formula  space group  system  functional  remark  result
the reactant complex of the gas-phase reaction Si(CH3)3(OCH3) + Si(OOH)(OSiH3)3 → Si(CH3)3(OOSi(OSiH3)3) + CH3OH  -  singlet; second reactant: a molecular model of a hydroperoxide; surface modeled: silica  ωB97X-D3(BJ)  -  separation of the hydrogen and oxygen atoms between which the reaction forms a bond 1.74 angstrom; MBO(H–O) for the bond formed during the reaction 0.08
one adsorbed Ir atom at an A-type step (square microfacet) of Ir(111) with an alternating Ir–Co step edge  -  -  transition-state theory on r2SCAN+rVV10 with PBEsol's prefactor  this method missed its lab check on barriers; the adatom is metastable, as it's lower once it enters or rearranges the surface; the added element's arrangement is assumed  hop frequency per pathway for crossing the descending step at 25 °C 0.0077 s⁻¹; hop frequency per pathway for crossing the descending step at 100 °C 6.1 s⁻¹; hop frequency per pathway for crossing the descending step at 250 °C 12000 s⁻¹; hop frequency per pathway for crossing the descending step at 400 °C 850000 s⁻¹
La4Rh3  I-43d  r2SCAN-optimized geometry  PBEsol  -  ρλ at constant λ 24.7 ×10⁻¹⁶ Ω m²
Ge-substituted GaN (P63mc, Ga-site dopant fraction 2.78%, dopant concentration 1.2×10²¹ cm⁻³)  -  neutral dopants arranged periodically, fixed undoped r2SCAN cell, without spin-orbit interaction  LAK on r2SCAN geometries  not checked against measurements  Fermi energy measured from the bottom of the conduction band for rigid filling of the undoped host bands with as many electrons 1.299 eV; N(E_F) of the undoped host with rigid bands filled to the same electron concentration 2e+21 per eV per cm³